Computed values

(NH4)2Cd3(SO4)3(OH)2·2H2O (space group Cmc21) by r2SCAN+rVV10 shifted to the HSE06 gap => refractive index at 589 nm (along a) 1.64, refractive index at 589 nm (along b) 1.63, refractive index at 589 nm (along c) 1.62
potassium sodium chromium oxide KNa2CrO4 (space group I222) by r2SCAN+U shifted to the HSE06 gap => refractive index at 589 nm (along a) 1.80, refractive index at 589 nm (along b) 1.75, refractive index at 589 nm (along c) 1.76
BiMgTiP3O12 (space group R3c) by r2SCAN shifted to the HSE06 gap => refractive index at 589 nm (across c) 1.94, refractive index at 589 nm (along c) 1.96
Cs2CO3 (space group P63/mmc) by r2SCAN shifted to the HSE06 gap => refractive index at 589 nm (across c) 1.65, refractive index at 589 nm (along c) 1.55
C20H8F6O6 (space group P-1) by r2SCAN+rVV10 shifted to the HSE06 gap => refractive index at 589 nm (at 36° from c) 1.50, refractive index at 589 nm (at 27° from b) 1.69, refractive index at 589 nm (at 50° from a) 2.05
Li2Sn(OH)6·2H2O (space group P21/c) by r2SCAN+rVV10 shifted to the HSE06 gap => refractive index at 589 nm (nearly perpendicular to the ab plane) 1.58, refractive index at 589 nm (along b) 1.59, refractive index at 589 nm (at 9° from a) 1.59
barium magnesium uranium oxide Ba4MgU3O12 (space group C2/m) by r2SCAN+U shifted to the HSE06 gap => refractive index at 589 nm (along b) 2.10, refractive index at 589 nm (at 43° from a) 2.11, refractive index at 589 nm (at 43° from c) 2.15
In2Ba3TeO9 (space group P-3m1) by r2SCAN shifted to the HSE06 gap => refractive index at 589 nm (across c) 2.06, refractive index at 589 nm (along c) 2.10
SrBiAlS4 (space group P21/m) by r2SCAN shifted to the HSE06 gap + SOC => refractive index at 589 nm (along b) 3.06, refractive index at 589 nm (at 40° from a) 3.13, refractive index at 589 nm (at 22° from c) 3.15
Mn2Ca2O2SeS (space group Cm) by r2SCAN shifted to the HSE06 gap => refractive index at 589 nm (at 35° from c) 2.21, refractive index at 589 nm (at 35° from a) 2.25, refractive index at 589 nm (along b) 2.36
Bi6MgO20As4 (space group P-1) by r2SCAN shifted to the HSE06 gap => refractive index at 589 nm (at 24° from b) 2.08, refractive index at 589 nm (at 43° from a) 2.12, refractive index at 589 nm (at 30° from c) 2.13
zirconium titanium cobalt antimonide ZrTiCo2Sb2 (space group Pm) by r2SCAN shifted to the HSE06 gap => refractive index at 589 nm (perpendicular to the ab plane) 6.15, refractive index at 589 nm (along a) 6.26, refractive index at 589 nm (along b) 6.27